Simulation summary

[GFN1-xTB (tight binding)] ordered Si2.5Ge0.5N4 in Pm, No. 6, +0.75% strain applied along the [100] axis (remark: doubtful): mean electron mass = 0.70 electron masses
[TASK] B3 aluminium phosphide, in the GaP lattice: mean electron mass = 0.31 electron masses